Calculated properties

We ran DFT-r2SCAN on KB2F7 in P2_1/c and found that its calculated lowest direct bandgap is 8.98 eV. When zinc hexathiohypodiphosphate in C2/m is calculated with HSEsol, the magnetization M is 0.00 μB/atom. We ran DFT-r2SCAN on PuNiAl in P-62m and found that its formation energy per atom is -0.47 eV per atom. In the lab, CaF2 (CaF2 type, Fm-3m) shows a density of 3.18 g/cm³. In the lab, CaF2 (Fm-3m) shows a cohesive energy of 5.36 eV per atom (heats of formation). We ran DFT-PBE on CaF2 in Pnma and found that its mass density is 3.34 g/cc, its energy above the lowest-energy combination of other phases is 52 meV/atom and its cohesive energy of the solid is 5.28 eV per atom. When Y3Sc5O12 in Pm is calculated with DFT-r2SCAN, the formation energy per atom is -3.82 eV per atom. We ran DFT-HSE06 on CsTi2F7 in P4/mmm and found that its calculated lowest direct bandgap is 1.33 eV. When Ca4Hg3Fe2O10 in R-3m is calculated with r²SCAN+U, the site magnetic moment (max.) is 3.70 Bohr magnetons, the magnetization is 0.00 T and the energy advantage of parallel spin alignment over the best alternative arrangement is -102 meV per magnetic atom. When LiNbNi2As2 in R3m is calculated with DFT-r2SCAN, the formation energy per atom is -0.58 eV per atom. We ran r²SCAN+U+rVV10 on Co3CrI8 in Cc and found that its formation energy per atom is -0.34 eV per atom. When Ni7In2Si8O26 in P1 is calculated with r²SCAN+U, the energy above the lowest-energy combination of other phases is 51 meV/atom. When NiMnFeF6 in P312 is calculated with r²SCAN+U, the site magnetic moment (max.) is 4.24 Bohr magnetons, the magnetization is 0.77 T and the energy advantage of parallel spin alignment over the best alternative arrangement is -28 meV per magnetic atom. We ran r²SCAN+U on Rb5Mn6F17 in Immm and found that its bulk modulus K is 60 GPa.